Simulation summary

ScTeCl, 2D form, uniaxial ε = +1% along the shortest lattice translation by r2SCAN+rVV10 => calculated minimum direct energy gap 2.383 eV
TiZrPb₂O₆ (I4/m, tetragonal) by DFT (LDA) => calculated minimum direct energy gap 2.097 eV
ordered MgS₀.₅Se₀.₅ (P3m1, trigonal) by HSE06@PBE => calculated minimum direct energy gap 3.674 eV
GeSi₂N₄ (Cc, monoclinic), -1.6% [010] uniaxial strain by HSE06@PBE => calculated minimum direct energy gap 4.946 eV
MgCd2ZnSe4 (Cm), on the lattice of MgCd2ZnS4 by DFT-PBEsol => calculated minimum direct energy gap 1.228 eV
Ba3Ti2SnO9 (P4/mmm) by optB88-vdW => calculated minimum direct energy gap 1.958 eV
AlB7N8 (Cmm2), -1% uniaxial strain along [100] by PBE+D3(BJ) => calculated minimum direct energy gap 4.029 eV
Zr₃SSe₅, 2D form, keeping the Pt₃SSe₅ lattice by RPBE => calculated minimum direct energy gap 0.561 eV
Na₆S₅O (P31m, trigonal) by mBJ => calculated minimum direct energy gap 2.251 eV
antifluorite Li₂Te by HSE06@PBE => calculated minimum direct energy gap 3.902 eV
TaK₂SbO₆ (Fm3̄m, cubic), at 9 gigapascals by DFT-PBE => calculated minimum direct energy gap 2.905 eV
rhombohedral perovskite RbGeI₃, +3% equibiaxial strain in (101̄0), other strain components zero by DFT-PBEsol (remark: doubtful: the k-mesh, or the interpolation on it, may be too coarse) => calculated minimum direct energy gap 0.615 eV
cubic ZnTe, under biaxial strain of +2.25% in the (001) plane by DFT-PBEsol => calculated minimum direct energy gap 1.029 eV [measured: unstrained ZnTe (zincblende, F-43m): band gap 2.28 eV (300 K)]
ordered Sn₀.₅Si₀.₅O₂ (F4̄3m, cubic) by hybrid DFT (HSE06) => calculated minimum direct energy gap 4.407 eV
ordered Sb₂Se₁.₅Te₁.₅, 2D form, biaxially strained in plane by +1.5% by DFT-PBEsol => calculated minimum direct energy gap 0.555 eV
Sn2GeTe3 (P-3m1) by HSE06@PBE => calculated minimum direct energy gap 0.368 eV